Computed values

[PET-OMAD-S+D3(BJ) (machine-learned potential)] Cs2 I4 Se1 in I4/mmm, (001) plane strained biaxially by -3%: energy relative to the unstrained cell = 6.606 meV/atom, mean in-plane stress, positive in tension = -0.928 GPa
[SCAN+rVV10] 2H-SiC in P63mc, -1.2% uniaxial strain along [1-100]: energy relative to the unstrained cell = 2.420 meV/atom, uniaxial stress, positive in tension = -6.226 GPa
[PET-OMAD-S (machine-learned potential)] RbBe2F5 in C2, +2.25% shear strain between [001] and [010]: energy relative to the unstrained cell = 0.289 meV/atom, shear stress = 0.289 GPa
[DFT-PBEsol] zinc-blende CdSe in F-43m, -3% biaxial strain in the (111) plane: energy relative to the unstrained cell = 14.29 meV/atom, mean in-plane stress, positive in tension = -2.646 GPa